Computed values

With r2SCAN+rVV10, we obtain for As2 Au3 K3 in R-3m an Au–As nearest-neighbor distance of 2.51 Å, a K–As nearest-neighbor distance of 3.23 Å and a K–Au nearest-neighbor distance of 3.48 Å.
With DFT (r2SCAN), we obtain for In1 La8 Mg2 in C2/m a La–Mg nearest-neighbor distance of 3.35 Å and a La–In nearest-neighbor distance of 3.39 Å.
With r2SCAN+rVV10, we obtain for C6H8Cl4N4Pd in P2_1/c a N–H nearest-neighbor distance of 1.03 Å, a C–H nearest-neighbor distance of 1.08 Å, a nearest-neighbour C–C distance of 1.40 Å, a H–Cl nearest-neighbor distance of 2.07 Å and a Pd–Cl nearest-neighbor distance of 2.32 Å.
With DFT (r2SCAN), we obtain for LaGa3 in C2/m a nearest-neighbour Ga–Ga distance of 2.48 Å and a La–Ga nearest-neighbor distance of 3.13 Å.
With r2SCAN+U, we obtain for Co2V2O7 in C2/m a V–O nearest-neighbor distance of 1.70 Å and a Co–O nearest-neighbor distance of 2.05 Å.
With DFT (r2SCAN), we obtain for As1 Ni2 Te1 in P-6m2 a nearest-neighbour Ni–Ni distance of 2.43 Å, a Ni–As nearest-neighbor distance of 2.51 Å and a Ni–Te nearest-neighbor distance of 2.59 Å.
Calculations on Ta2Ru6B in Fm-3m with DFT (r2SCAN) yield a Ru–B nearest-neighbor distance of 2.05 Å and a Ta–Ru nearest-neighbor distance of 2.79 Å.
Calculations on Ba2Mg(OH)6 in P21/c with DFT (r2SCAN) yield an O–H nearest-neighbor distance of 0.96 Å, a Mg–O nearest-neighbor distance of 2.06 Å and a Ba–O nearest-neighbor distance of 2.70 Å.
Calculations on As2 Cd1 Li2 Mg1 in P-4m2 with DFT (r2SCAN) yield a Li–As nearest-neighbor distance of 2.66 Å, a Mg–As nearest-neighbor distance of 2.66 Å and a Cd–As nearest-neighbor distance of 2.72 Å.
With r2SCAN+U+rVV10, we obtain for Be2 Cl8 Cs1 Mn1 in P-1 a Be–Cl nearest-neighbor distance of 1.95 Å, a Mn–Cl nearest-neighbor distance of 2.34 Å and a Cs–Cl nearest-neighbor distance of 3.46 Å.
With DFT (r2SCAN), we obtain for Ir1 Sr2 Zn1 in Amm2 an Ir–Zn nearest-neighbor distance of 2.48 Å, a Sr–Ir nearest-neighbor distance of 3.13 Å and a Sr–Zn nearest-neighbor distance of 3.13 Å.
With r2SCAN+rVV10, we obtain for Ca1 Ra4 Se5 in R-3m a Ca–Se nearest-neighbor distance of 3.11 Å and a Ra–Se nearest-neighbor distance of 3.37 Å.
With DFT (r2SCAN), we obtain for BaPd2Ga2 in I4/mmm a Pd–Ga nearest-neighbor distance of 2.51 Å and a Ba–Ga nearest-neighbor distance of 3.54 Å.
With r2SCAN+U, we obtain for Fe1 O6 Sr2 Zr1 in P4/mmm a Fe–O nearest-neighbor distance of 1.84 Å, a Zr–O nearest-neighbor distance of 2.03 Å and a Sr–O nearest-neighbor distance of 2.72 Å.
Calculations on In2 O8 Sn1 Te1 in Cmmm with DFT (r2SCAN) yield a Te–O nearest-neighbor distance of 1.92 Å, a Sn–O nearest-neighbor distance of 1.98 Å and an In–O nearest-neighbor distance of 2.10 Å.
With DFT (r2SCAN), we obtain for Zr6CoNi in I4/mmm a Zr–Co nearest-neighbor distance of 2.79 Å, a Zr–Ni nearest-neighbor distance of 2.79 Å and a nearest-neighbour Zr–Zr distance of 3.16 Å.